Calculated properties

We ran vdW-DF2 on trisilylamine adsorbed on bare Ru(0001) (coverage 0.99 per nm², reacted: split into Si3NH6 (on Ru) and 3 × H (on Ru), 3 Si-H bonds opened) and found that its length of the shortest adsorbate-to-surface Si-Ru bond is 2.41 angstrom.